Computed values

GaNi6Fe2 (space group C2/m, #12); r2SCAN; calculated electronic band gap: 0.00 eV
La2YPt2AgIn3 (space group Amm2); r2SCAN; In 5p projected DOS at the Fermi level (states/eV per In atom): 0.51
Pt8Ru2Ni (space group C2/m, #12); r2SCAN; plasma energy: 3.97 eV; rms electron group velocity at E_F: 2.77 ×10⁵ m/s; interconnect figure of merit ρλ: 9.78 ×10⁻¹⁶ Ω m²; lowest Drude plasma frequency: 3.66 eV; maximum plasma frequency: 4.18 eV; ρ_0λ along the best axis: 8.75 ×10⁻¹⁶ Ω m²
Al3IrMg3Ge2 (space group P-62m, #189); r2SCAN (remark: metallic, and in good metals electrons carry most of the heat); K/μ: 2.40; longitudinal speed of sound: 5.14 km s⁻¹; sound velocity v_T (shear mode): 2.66 km s⁻¹; average acoustic velocity: 2.98 km s⁻¹; Debye temperature θ_D: 342 K; minimum lattice contribution to the thermal conductivity: 0.87 W/m-K
SnBi3Cs3S8 (space group R-3m, #166); r2SCAN+rVV10; average QTAIM charge of Cs: 0.81 e; average QTAIM charge of Bi: 1.38 e; average QTAIM charge of Sn: 1.70 e; average QTAIM charge of S: -1.03 e
Zr3Hf4 (space group P6_3/m, #176); r2SCAN; ε′(633 nm): -0.24; optical dielectric constant (imaginary part, 633 nm): 29
Bi2Ni2Sr (space group I4/mmm, #139); r2SCAN; DOS at E_F with SOC: 0.52 per eV per atom
GaHf2N (space group R3m, #160); r2SCAN; DOS at E_F with SOC: 0.31 per eV per atom
C6H8N10O11 (space group P-1, #2); r2SCAN+rVV10; C 2p PDOS per atom integrated over occupied states: 2.3; VBM-referenced center of mass of the occupied C 2p partial DOS: -5.57 eV; H 1s PDOS per atom integrated over occupied states: 0.4; VBM-referenced center of mass of the occupied H 1s partial DOS: -7.45 eV; O 2p PDOS per atom integrated over occupied states: 4.3; VBM-referenced center of mass of the occupied O 2p partial DOS: -3.61 eV
AuAg3Zr4 (space group P4mm, #99); r2SCAN; Zr 4d projected DOS at the Fermi level (states/eV per Zr atom): 0.71; Ag 4d projected DOS at the Fermi level (states/eV per Ag atom): 0.033; Au 5d projected DOS at the Fermi level (states/eV per Au atom): 0.046
Ru2ScGe (space group P4/mmm, #123); r2SCAN; ε″ (interband, 0.5 eV): 37; ε″ (interband, 0.75 eV): 9.6; ε″ (interband, 1 eV): 4.1; ε″ (interband, 1.25 eV): 5.9; ε″ (interband, 1.5 eV): 12; ε″ (interband, 2 eV): 13
ZnAu3Pd (space group P-1, #2); r2SCAN; DOS at E_F with SOC: 0.31 per eV per atom